{"compound": "WF6 on AlN(10-10) with NH2 on all top Al sites and H on all top N sites, one per site", "system": "undissociated, 1.08 molecules/nm²", "method": "r2SCAN+rVV10", "remark": "not checked against measurements; at best metastable, as a reacted form is lower in r2SCAN+rVV10; a bond of the surface opens", "adsorption energy (negative if bound) [eV]": -1.36}
{"compound": "cubic O3Y2", "system": "fluorine at the oxygen position complexed with nitrogen at the oxygen position, charge -1, spin 1/2, about C1 symmetry, nucleus: O with 4 Y at 2.21 to 2.30 Å, 4.56 Å from the atom with the most spin", "method": "DD-PBE0 on HSE06 geometries", "remark": "this charge is never the stable one; the sign means little, as η is near 1", "quadrupolar coupling constant χ of oxygen-17 [MHz]": 1.11}
{"compound": "bare C54-phase TiSi2(001)", "system": "S atom (bonded to 2 Si and Ti of the surface) of reacted SOCl2 (split into S (on Si and Ti), O (on Si and Ti) and 2 × Cl (on Ti)), coverage 0.64 × 10¹⁴ cm⁻²", "method": "r2SCAN+rVV10", "remark": "the thin slab distorts; the surface is metastable, as it has a lower form; other products may be lower", "shortest S(adsorbate)–Si(surface) bond length [Å]": 2.22, "d_max(S–Si) to the surface [Å]": 2.25, "distance from adsorbate S to the bonded surface Ti atom [Å]": 2.52, "vertical distance above the highest heavy atom of the adsorbate-free surface [Å]": 1.4}
{"compound": "4H-CSi", "system": "titanium at the silicon position complexed with an interstitial nitrogen atom, 4H polytype, charge 0, Cs symmetry, local vibrational mode: the 2nd highest of 2, mostly of atoms other than the defect's N, in a phonon gap", "method": "r²SCAN", "squared amplitude of the normalized mass-weighted eigenvector on a C atom 1.34 Å from the defect N": 0.54, "squared amplitude of the normalized mass-weighted eigenvector on a Ti atom 1.93 Å from the defect N": 0.08, "fraction of the mode's kinetic energy on a nearby Si atom (larger contribution of 2 such atoms)": 0.07, "mode kinetic energy fraction on the defect N": 0.07, "fractional contribution of a nearby silicon atom to the kinetic energy of the mode (lesser of 2 such contributions)": 0.07}
{"compound": "clean rutile SnO2 (110) surface", "system": "ordered monolayer of the carboxylic acid C3H6O2 (R-COOH → RCOO* + H*, R = ethyl, H* on a surface anion), grafting density 3.11 molecules/nm², 2 per simulation cell", "method": "BEEF-vdW on rev-vdW-DF2 geometries", "remark": "not checked against measurements; sensitive to the slab's thickness", "monolayer formation energy per molecule from the uncoated substrate and the vapor (negative values favorable) [eV]": -2.10}
{"compound": "AlN2Ti", "space_group": "I4_1/amd, tetragonal", "system": "migration of the iodine interstitial, resting state: I_N + kicked-out N", "method": "RPBE on rescaled r2SCAN geometries", "remark": "not checked against measurements; the small cell strains the interstitial, raising its energy; the small cell strains the saddle, raising its energy; a lower path may have been missed; reaching this path from the most stable site may cost more", "migration barrier for 3D diffusion without ZPE correction [eV]": 3.80, "E_m for 3D diffusion (incl. r2SCAN ZPE) [eV]": 3.79}
{"compound": "cubic In2O3", "system": "aluminum at the indium position, defect charge +1, C2 point symmetry", "method": "HSE06 at r2SCAN's lattice", "average distance between the defect Al atom and 6 neighboring O atoms [Å]": 1.976}
{"compound": "Ni_3 on clean TiC(100)", "method": "r2SCAN+rVV10", "remark": "this method missed its lab check; reactions weren't searched for, so a lower one may exist", "energy difference E(surface bonds broken) − E(lowest intact form) [eV]": 0.01}
{"compound": "the aqueous cleavage of the Si-O bond of SiF-O at a corner of the cage Si4O6, whose other corners bear H (a cluster model of SiO2) by F⁻", "system": "3 further explicit waters, etchant at 1 mol/L, associative path", "method": "r2SCAN-D4/SMD//B3LYP-D4", "remark": "this method missed its lab check", "Gibbs free energy barrier at 25 °C (largest rise from the reactants or any preceding minimum) [kJ/mol]": 32.8, "log₁₀(k_TST/s⁻¹) per bond (25 °C, [etchant] = 1 M)": 7.1}
{"compound": "Nb atom occupying an Ru site in amorphous Ru50Ti50", "system": "unweighted average over sites", "method": "r²SCAN", "remark": "not checked against measurements; a learned potential made the glass; sites were chosen for an easy hop of the host's atom", "vacancy binding energy, E_b, with a neighbouring Ru vacancy (positive if attractive) [eV]": -0.18}
{"compound": "alpha-quartz O2Si", "space_group": "P3_221, trigonal", "system": "aluminum at the silicon position complexed with fluorine at the oxygen position, minimum-energy configuration at every charge state", "method": "r²SCAN", "remark": "not checked against measurements", "minimum principal component of the elastic dipole tensor for q = 0 (positive = expansive) [eV]": 0.4, "P_2 (q = 0), elastic dipole tensor eigenvalue with P_1 ≤ P_2 ≤ P_3 (positive for expansion) [eV]": 1.7, "highest principal component of the elastic dipole tensor, P_max (charge state 0, positive for expansion of the host) [eV]": 3.7}
{"compound": "amorphous In-Zn mixed oxide with a molar In-to-Zn ratio of 2:1", "system": "O atom (bonded to 3 In and 1 Zn; 3.75 Å from the defect) at interstitial H (charge -1; as a hydroxyl; nearest metals Zn at 2.5 Å, In at 2.6 Å, In at 2.6 Å, Zn at 2.7 Å and In at 2.9 Å)", "method": "HSE06 on r2SCAN geometries", "remark": "such values missed their lab check; a learned potential made the glass; it may ionize in a larger cell; metals trap two of the electrons, and in HSE06 such forms are almost never as stable as charge +1; includes a lasting rearrangement of the glass", "¹⁷O quadrupolar coupling constant C_Q [MHz]": -1.87}